{"compound": "Ta3Mo5", "space_group": "R32", "method": "DFT-LDA", "R(589 nm) [%]": 62.77, "refractive index n (λ = 589 nm)": 3.352, "imaginary part of the refractive index at 589 nm": 4.131, "refractive index n (λ = 193 nm)": 1.220, "imaginary part of the refractive index at 193 nm": 2.874}
{"compound": "TiPt4Al3", "space_group": "P4/mmm", "system": "on the lattice of TiRu4Al3", "method": "DFT (r2SCAN)", "DOS within ~0.2 eV of E_F [states/eV per atom]": 0.589}